crystal  space group  system  theory  remark  result
sinoite (disilicon dinitride oxide)  -  Mn on the Si site, charge -2, spin 5/2, about C1 symmetry, nucleus: N with 2 Si at 1.64 Å and 1 Mn at 2.02 Å, 2.02 Å from the atom with the most spin  HSE06  -  isotropic part of the nitrogen-14 hyperfine tensor 1.34 MHz; nitrogen-14 anisotropic hyperfine parameter (A∥ − a)/2 0.43 MHz; C$_Q$(¹⁴N) 1.29 MHz; EFG asymmetry (V$_{xx}$ − V$_{yy}$)/V$_{zz}$ 0.74; spin density integrated over the atom's Voronoi cell 0.070 electrons; integrated s spin density inside the atomic PAW sphere 0.002 electrons
the reaction SiH3CH3* → CH3* + SiH3* on Si-terminated PtSi(011) (axes b < a < c) precovered with 6.3 Cl per nm²  -  1.58 nm² cell  harmonic transition-state theory on rev-vdW-DF2  this method missed its lab check on clean surfaces' barriers; the surface itself rearranges; only an estimate, as no saddle converged  base-10 logarithm of the forward reaction rate constant in s⁻¹ at 200 °C -11.6; base-10 logarithm of the forward reaction rate constant in s⁻¹ at 300 °C -7.8; base-10 logarithm of the forward reaction rate constant in s⁻¹ at 400 °C -5.1; log10 of the backward rate constant in site⁻¹ s⁻¹ at 300 °C and unit coverages -2.2
CH3NCH2 adsorbed on Al/Cu-terminated θ-CuAl2(101)  -  -  rev-vdW-DF2  this method missed its lab check on binding energies  G$_{ads}$ (harmonic), 10 Pa, 200 °C -0.21 eV; G$_{ads}$ (harmonic), 10 Pa, 300 °C 0.07 eV; G$_{ads}$ (harmonic), 10 Pa, 400 °C 0.35 eV
polar orthorhombic hafnium oxide  Pca2$_1$, no. 29  Y on the Hf site, charge +1, spin 1, about C1 symmetry, nucleus: Hf with 7 O at 2.05 to 2.21 Å, 4.2 Å from the atom with the most spin  HSE06  a lower, rearranged state exists; the defect's images may have set the spin's place; the electron may be partly the host's own  spin density integrated over the atom's Voronoi cell -0.020 electrons; integrated s spin density inside the atomic PAW sphere -0.001 electrons; net p-electron spin within the atom's projector augmented-wave sphere -0.001 electrons; d-orbital spin population in the atom's PAW sphere -0.019 electrons
NbN  Fm-3m  in compression along [100], other stresses relaxed  r²SCAN  in r2SCAN the structure is unstable, or nearly so, even before it's strained  [010] lateral strain at a longitudinal compressive strain of 0.8% 0.1 %; [010] lateral strain at a longitudinal compressive strain of 2% 0.4 %; [010] lateral strain at a longitudinal compressive strain of 4% 0.8 %; [010] lateral strain at a longitudinal compressive strain of 6% 1.2 %; [010] lateral strain at a longitudinal compressive strain of 8% 1.8 %; [010] lateral strain at a longitudinal compressive strain of 10% 2.4 %
hydrogenated silicon-rich silicon nitride (SRN, a-SiN:H, H atomic fraction 13%) represented by Si$_{52}$N$_{56}$H$_{16}$  -  reaction Si-Si + NH3 → Si-NH2 + H-Si of one molecule with one Si-Si bond, at one 2.37 Å bond picked as typical, with the attacked Si bonded to 2 N and 2 Si, and the leaving Si to 1 H, 2 N and 1 Si at angles of 100°, 114° and 119° to the bond, at the transition state  r²SCAN+rVV10  the glass is a bond-switching model; other bonds change too; the highest of 2 saddles; a higher saddle may lie on the way  q$_{Bader}$(attacked Si) 1.95 e; net atomic charge of the leaving Si from Bader analysis 1.98 e; Bader charge on the N atom of the molecule -1.77 e; QTAIM charge of the transferred H atom 0.07 e
Mg adatom on Mo(211)  -  -  transition-state theory on r²SCAN+rVV10  this method missed its lab check on barriers; the slab's magnetism may be an artefact  hopping rate per path in the second easiest direction at 25 °C 5.7e-08 s⁻¹; hopping rate per path in the second easiest direction at 100 °C 0.00064 s⁻¹; hopping rate per path in the second easiest direction at 250 °C 27 s⁻¹; hopping rate per path in the second easiest direction at 400 °C 9800 s⁻¹
N vacancy near the interface of Si$_3$N$_4$ on the polar faces of Al$_{0.25}$Ga$_{0.75}$N  -  1.5 Å into the amorphous Si3N4 from interface 1, the metal face, (0001), of Al0.25Ga0.75N against Si3N4, at a site bonded to 1 Ga + 2 Si  TASK  one site in one model; shallow levels aren't counted; the defect moves or rebonds away from this site  preferred charge state in the p-type limit (Fermi level at the Al$_{0.25}$Ga$_{0.75}$N VBM) 1 e; stable charge state for the Fermi level at the Al$_{0.25}$Ga$_{0.75}$N conduction band minimum -1 e
Ti$_2$AlC  P6$_3$/mmc, no. 194  vacancy-mediated Li diffusion, on Al's site, paired with a vacancy of Al  optB86b-vdW on r²SCAN geometries  not checked against measurements; a structure wasn't relaxed in its final electronic state  binding energy of the solute–vacancy pair (positive values mean binding) -0.01 eV
amorphous InGaZnO4  -  O atom (neighbours Zn at 1.94 Å (which has 3 O), Ga at 1.97 Å (5 O), Zn at 2.10 Å (5 O), In at 2.20 Å (6 O); 3.04 Å from the defect) at an O vacancy with one H 3.5 Å away (charge 0; as H on metal; the missing O was bonded to 1 In, 1 Ga and 2 Zn; the metals nearest to the vacant site are Zn at 1.6 Å, Ga at 2.1 Å, Zn at 2.2 Å, Zn at 2.2 Å and Zn at 3.6 Å)  r²SCAN  not checked against measurements; a learned potential made the glass; this form is never the stable one in HSE06  A$_{iso}$(¹⁷O) -13.7 MHz; smallest-magnitude principal value of the ¹⁷O hyperfine tensor -7.0 MHz; principal ¹⁷O hyperfine coupling constant of intermediate magnitude -7.2 MHz; ¹⁷O hyperfine tensor eigenvalue of greatest magnitude -26.9 MHz
α-cristobalite SiO$_2$(101) slab bearing 4.9 single silanols (≡Si-OH) per square nanometer of surface  -  band of the Hf-C stretch of CH3 bonded to Hf (mixed with the Hf-O stretch of O bonded to C and Hf; one mode per cell) at the reacting site after the step O-H* + Hf(MeCp)2Me(OMe) → O-Hf(MeCp)Me(OMe)* + MeCpH, 1.6 nm² cell  rev-vdW-DF2  not checked against measurements; the product may have lower forms  IR band intensity per simulation cell (electric field along the surface normal) 0.0 km/mol
gallium arsenide  F$\bar{4}$3m, no. 216  Se on As's site at the As core of the 30° Shockley partial, Burgers vector 1/6⟨112⟩, line along ⟨110⟩, glide plane (111), core structure: glide set, with its core atoms paired along the line, one defect per 16.0 Å of line  r²SCAN  -  shortest bond length of Se at the dislocation core in the -1 charge state 2.43 Å; Löwdin Q(Se), core site, charge state -1 -0.11 e; distance of the lowest-energy site from the dislocation core centre, charge state -1 1.0 Å; Voronoi excess volume, before segregation, of its most favourable core site at charge -1 5.3 %
hcp Ru (11$\bar{2}$2)[1$\bar{1}$00] symmetrical tilt grain boundary containing F  -  substituting for Ru, 4.23 solute atoms per nm²  LAK + Landauer transport  the same calculation in r2SCAN missed its lab check on pure metals' clean boundaries; may not be converged  RA_doped − RA_clean 0.303 fΩ m²; specific resistance 0.697 fΩ m²; electron reflection coefficient R (mean) 54.0 %; specific Landauer conductance (per unit area) 0.7745 ×10¹⁵ S/m²
gas-phase DEA channel LaCl$_3$(thf) + e⁻ → Cl⁻ + LaCl$_2$(thf)  -  thf: tetrahydrofuran  r²SCAN-D4//ωB97X-D3(BJ)  not checked against measurements  thermochemical threshold at 0 K 1.97 eV
amorphous Ga-Zn oxide (Ga:Zn = 1:1)  -  Zn atom (bonded to 4 O; 3.28 Å from the defect) at an O vacancy holding one H (charge +1; as H on metal; the missing O was bonded to 2 Ga and 1 Zn; nearest metals Ga at 1.6 Å, Ga at 2.0 Å, Zn at 2.5 Å, Zn at 3.1 Å and Zn at 3.3 Å)  HSE06 on r²SCAN geometries  such values missed their lab check; a learned potential made the glass  ⁶⁷Zn C_Q -18.8 MHz
clean hexagonal La$_2$O$_3$(0001)  -  etch step *LaBr + *O + HBr(g) → *LaBr-Br + *O-H (HBr splitting its H-Br bond; once the site has reacted with 1 HBr), 1.20 nm² cell  r²SCAN+rVV10  -  E$_{HOMO}$ − E$_{vac}$ of the slab before reaction -6.19 eV; LUMO level of the slab before the etch step (E$_{vac}$ = 0) -1.93 eV